Calculated properties

AlN (0001) face with adsorbed fluorine (F/top-layer Al atomic ratio = 0.75), surface Al atom (bonded to 3 N, and to S of the adsorbate; 1.8 Å below the adsorbate-free surface's top heavy atom) beside intact adsorbed EtSH, adsorbed at a surface density of 1.00 × 10¹⁴ per cm² by HSE06 ΔSCF on r2SCAN+rVV10 geometries (remark: its lab check passed, but had no case like this; the slab has an unscreened polarization field; the slab's own field lowers the top's lines by roughly 0.55 eV against the substrate's; a bond of the surface opens) => Al 2p3/2 binding energy shift relative to the substrate peak 0.05 eV
amorphous 5:1:3 indium-gallium-zinc oxide, O atom (bonded to 3 In and 1 Zn; 2.74 Å from the defect) at an O vacancy with one H 2.5 Å away (charge -1; as H on metal; the missing O was bonded to 3 In and 1 Zn; the metals nearest to the vacant site are In at 1.6 Å, In at 1.8 Å, Zn at 2.7 Å, In at 2.7 Å and In at 3.3 Å) by r2SCAN meta-GGA (remark: such values missed their lab check; a learned potential made the glass; metals trap two of the electrons, and in HSE06 such forms are almost never as stable as charge +1) => electric quadrupole coupling constant C_Q of the O-17 nucleus 1.94 MHz, quadrupolar asymmetry parameter ηQ 0.71
MgO (Fm-3m), B on Mg's site next to a vacancy of O, charge +2, spin 1/2, about Cs symmetry, nucleus: Mg with 5 O at 2.03 to 2.10 Å, with the most spin by DD-PBE0 on HSE06 geometries => CQ(²⁵Mg) 4.42 MHz, integrated spin magnetization in the atom's Voronoi volume 0.160 electrons
amorphous 2:1:3 indium-gallium-zinc oxide, O atom (neighbours Zn at 2.10 Å (which has 5 O), In at 2.20 Å (5 O), In at 2.27 Å (5 O), In at 2.33 Å (6 O); 2.66 Å from the defect) at an O vacancy (charge +2; the missing O was bonded to 2 In and 2 Zn; nearest metals Zn at 2.5 Å, Zn at 2.5 Å, In at 2.5 Å, In at 3.0 Å and Zn at 3.1 Å), broadened by 1 eV, energy scale aligned to the experimental peak of ZnO by r2SCAN with a full core hole (remark: not checked against measurements; a learned potential made the glass) => O K-edge absorption cross section at the 1st of 3 peaks 1.05 Mb, maximum cross-section σ_max of O K-edge absorption peak 2 of 3 0.78 Mb, σ_abs at the 3rd of 3 O K-edge peaks 0.42 Mb
amorphous In-Ga oxide (In:Ga = 1:5), O atom (neighbours Ga at 1.88 Å (which has 4 O), Ga at 1.89 Å (4 O), Ga at 1.98 Å (4 O); 2.21 Å from the defect) at an O vacancy (charge +2; the missing O was bonded to 1 In and 2 Ga; nearest metals Ga at 2.1 Å, Ga at 2.4 Å, In at 2.5 Å, Ga at 3.6 Å and Ga at 3.6 Å) by r2SCAN meta-GGA (remark: such values missed their lab check; a learned potential made the glass; includes a lasting rearrangement of the glass) => electric quadrupole coupling constant C_Q of the O-17 nucleus 7.07 MHz, quadrupolar asymmetry parameter ηQ 0.42
hafnium dioxide (Pca2_1), (O_{i} + O_{i}) complex, charge +2, at a 3-fold site of O, C1 symmetry, local vibrational mode: the highest of 3, mainly a stretch of O-O by r2SCAN meta-GGA (remark: its lab check passed, but had no case like this) => harmonic LVM isotope shift, ¹⁸O substituted for ¹⁶O at both a nearby O and the O with the shortest nearest-neighbour distance of the defect's 3 -29.7 1/cm, ν_harm(¹⁸O) − ν_harm(¹⁶O) for substitution of one oxygen atom 1.46 Å from the O of the defect -22.9 1/cm
silicon (Fd-3m), substitutional W on the Si site at the 30° Shockley partial dislocation, Burgers vector 1/6⟨112⟩, line along ⟨110⟩, glide plane (111), core structure: glide set, with its core atoms paired along the line, one defect per 15.4 Å of line by r2SCAN meta-GGA (remark: this method missed its lab check) => defect–dislocation binding energy for q = 0, positive for attraction 0.48 eV, defect–dislocation binding energy for q = -1, positive for attraction 0.72 eV
4H-silicon carbide (P6_3mc), (V_{C} + B_{Si}) complex, 4H polytype, charge 0, Cs symmetry, local vibrational mode: the 2nd highest of 2, mostly of atoms other than the defect's B, in a phonon gap by PBEsol at r2SCAN's lattice (remark: its lab check passed, but had no case like this) => harm. freq. 699 1/cm
aqueous cleavage of the Si-H bond of Si-H on the dimer of a nine-atom cage cut from Si(100) and capped with H (a cluster model of silicon) by acid hydrolysis with H3O⁺, extra explicit H2O: 3, etchant: 1 mol/L, pathway: direct, no adduct by r2SCAN-D4/SMD//B3LYP-D4 (remark: this method missed its lab check; the change with temperature is unreliable; probably too high, as the hydronium must stay beside the bond) => log₁₀(k_TST/s⁻¹) per bond (80 °C, [etchant] = 1 M) -11.7, log₁₀(k_TST/s⁻¹) per bond (160 °C, [etchant] = 1 M) -8.9
Ta(CH3)3(NH2)Cl2* → Ta(CH3)3Cl2* + NH2* on the N-terminated ε-TaN(10-11) surface by harmonic transition-state theory on RPBE//rev-vdW-DF2 (remark: a bond is so stretched that an adsorbate may be little more than its pieces; a pose with a barely broken bond is lower; the barrier may be too low, as DFT didn't follow the whole path) => log10 kf(200 °C) in s⁻¹ 12.7, log10 kf(300 °C) in s⁻¹ 12.8, log10 kf(400 °C) in s⁻¹ 12.9
nitrogen on the oxygen site near the interface of a-HfO2 on a-InGaZn4O7, z = 1.7 Å into a-HfO2 (z = 0 at interface 2), bonding neighbors: 3 Hf by TASK (remark: one site in one model; a metastable level in HSE06; includes a wider rearrangement of the stack; not converged with the cell's size; the same calculation in HSE06 missed its lab check) => Et − Ev (+5/+4), a-InGaZn4O7 1.53 eV
gaseous BMe2Ph, name: dimethyl(phenyl)borane by binary-encounter-Bethe (BEB) theory on G0W0 levels//ωB97X-D3(BJ) (remark: not checked against measurements) => total electron impact ionisation cross-section at 70 eV 22.7 Å², total electron impact ionisation cross-section at 100 eV 21.9 Å², total electron impact ionisation cross-section at 200 eV 17.1 Å², total electron impact ionisation cross-section at 500 eV 9.90 Å², total electron impact ionisation cross-section at 1000 eV 5.97 Å²
unsupported (0001)-oriented slab of 4 cation layers from the P-3m1 hexagonal polymorph of La2O3, planes indexed in a 3.9 × 3.9 × 6.1 Å lattice, (2×2) surface mesh, loading of 1 H2O/53 Å² on each face by PBEsol on r2SCAN+rVV10 geometries (remark: not checked against measurements; it may have no barrier to the lower form; sensitive to the arrangement of H; only metastable) => absolute value of the vacuum-level discontinuity across the film 0.00 eV
gaseous VPhCl3, name: trichloro(phenyl)vanadium by ωB97M-V//ωB97X-D3(BJ) => energy of the optimised cation relative to the vertically ionised molecule -0.26 eV, E(anion, optimized) − E(anion, neutral geometry) -0.45 eV
zinc-blende gallium(III) arsenide, (V_{As} + Zn_{Ga}) complex, charge -1, spin 1/2, about Cs symmetry, nucleus: Zn with 3 As at 2.39 to 2.40 Å, part of the defect, 4.12 Å from the atom with the most spin by DD-PBE0 on HSE06 geometries (remark: this charge is never the stable one) => ⁶⁷Zn electric quadrupole coupling e²qQ/h 52.7 MHz, integrated spin magnetization in the atom's Voronoi volume 0.005 electrons
beta-gallia (C2/m), (Ge_{Ga} + Ca_{Ga}) complex, ground-state configuration in each charge state by r2SCAN meta-GGA (remark: not checked against measurements) => defect relaxation volume for q = 0 11.2 Å³, biaxial strain coefficient of the formation energy, (001) plane, tensile strain positive, charge state q = 0 -207 meV/%, slope of defect formation energy vs. axial tensile strain, uniaxial stress in the [100] direction, q = 0 -46 meV/%